Simulation summary

* ZnF2(110), reaction Zn(OH)* + F* + H2O(g) → Zn(OH)2* + HF(g) at a top Zn atom (originally bonded to 5 F), 1.65 nm² cell: RPBE//r2SCAN+rVV10 (remark: not checked against measurements) reaction energy for uptake of the ligand 0.22 eV
* a single Co adatom on monolayer MoSe2: rev-vdW-DF2 (remark: the same calculation in r2SCAN+rVV10 missed its lab check on metal adatoms) atomic adsorption energy with respect to the isolated atom (negative means binding) -2.326 eV
* otherwise H-passivated Si(110) surface, reaction AsH2C(CH3)3(g) → AsHC(CH3)3* + H* (dissociative adsorption) at two top atoms that face each other across a trough (bare Si and bare Si), lateral cell area of 1.25 nm²: r2SCAN+rVV10 transition-state interatomic distance of the As–Si bond made in the reaction 2.83 Å, transition-state interatomic distance of the H–Si bond made in the reaction 3.17 Å, transition-state interatomic distance of the As–H bond broken in the reaction 1.51 Å, lower bound on the size of the imaginary frequency along the reaction coordinate at the TS 45 cm⁻¹
* InAlP₂:Mg (P-4m2, [Mg] = 6.8×10²⁰ cm⁻³, 6.25% of Al sites), ordered alloy supercell, periodic charge-neutral doping, pristine r2SCAN lattice constants, SOC not included: TASK on r2SCAN geometries (remark: not checked against measurements) impurity scattering potential for holes (rms matrix element times cell volume) at q = 0.55 Å⁻¹ and 0.19 eV from the valence band edge 39 eV Å³
* wurtzite GaN (P6₃mc, hexagonal), Fe at the Ga position complexed with a N vacancy defect (FeGa–VN), spin magnetic moments of 5 and 4 μB in charge states +3 and +2, respectively, metastable in charge state +3: HSE06 (remark: one charge would lose its carrier to a band; such energies were too low in their lab check) vertical luminescence energy for conduction-band electron capture, initial defect charge +3 2.87 eV, vertical photoionisation energy for hole release from charge state +3 0.34 eV
* reaction N2H4* → 2 NH2* on Mo(321) precovered with 1.2 PhEt per nm², 1.67 nm² cell, PhEt: ethylbenzene: harmonic transition-state theory on RPBE//rev-vdW-DF2 200 °C forward rate constant, log10(k/s⁻¹) 12.9, 300 °C forward rate constant, log10(k/s⁻¹) 13.0, 400 °C forward rate constant, log10(k/s⁻¹) 13.1, log10 of the reverse rate coefficient in s⁻¹ per surface site at 300 °C, for unit coverages of the reacting species -20.9
* bare W(110), surface W atom (bonded to H and 10 W, and to Si of the adsorbate; level with the adsorbate-free surface's top heavy atom; one of 2 alike) beside intact adsorbed SiH2Cl2, coverage 0.88 per nm²: r2SCAN+rVV10 (remark: at best metastable, as a reacted form is lower) W-H bond distance 1.82 Å, W-W bond length (min) 2.72 Å, longest W–W bond length 3.22 Å, substrate–adsorbate bond distance d(W–Si) 2.50 Å
* AlN(000-1)-(2×2)-Al_ad, clean surface, neutral As atom on N's site, lateral cell area of 1.00 nm²: r2SCAN+rVV10 mean length of the As atom's bonds to the host (in the top atomic layer (a site that bears an adatom)) 2.46 Å, mean As–host bond length, layer 1, threefold site 2.36 Å, average As–host bond length for As in the third atomic layer 2.32 Å, d̄_As-host, fifth atomic layer 2.24 Å
* substitutional P on an In site near the Al₂O₃/InP(001) interface with In-terminated InP, 3.0 Å into the InP from interface 1, the upper cation-terminated (001) face of InP against Al2O3, at a site bonded to 4 P, Fermi level at the VBM of InP, against black P and tetragonal In: r2SCAN (remark: one site in one model; includes a wider rearrangement of the stack; not checked against measurements) E_form(q = +2) 1.50 eV
* perovskite BaZrO₃ with 1 Al substituting for Zr and 1 H interstitial per 8 formula units, stress-free P1 cell, most stable ordering found, pseudocubic frame with a ≤ b ≤ c, single-domain state at 0 K, strain held fixed: PBEsol (remark: not checked against measurements; functionals disagree on whether it's polar; the cell is polar, so this may be a frozen ferroelectric's response) large-signal εr (E ∥ c, ±1 MV/cm) 52.3, P_ind (1 MV/cm, c axis, stiffer polarity) 4.49 μC/cm2, energy storage density at 1 MV/cm in the stiffer direction along the c axis 2.23 J/cm³, field-induced polarisation along c at 1 MV/cm, softer sense 4.60 μC/cm2, stored energy density at 1 MV/cm along c (softer field polarity) 2.30 J/cm³
* the gas-phase dissociation TeMePh → TePh + CH3: B2GP-PLYP-D3(BJ)//ωB97X-D3(BJ) (remark: not checked against measurements) 0 K bond dissociation energy 2.12 eV
* monoclinic ZrO₂, C at the O position complexed with Si at the Zr position (CO–SiZr), charge +3, spin 1/2, on the O site with 3 Zr at a mean 2.09 Å, about C1 symmetry, nucleus: Zr with 6 O at 2.02 to 2.26 Å and 1 C at 2.73 Å, 2.73 Å from the atom with the most spin: r2SCAN on HSE06 geometries (remark: the isotropic part lacks core polarization; in a test radical the isotropic part was over 25% off the all-electron value) axial hyperfine parameter b of ⁹¹Zr (defined by A∥ = a + 2b) -5.33 MHz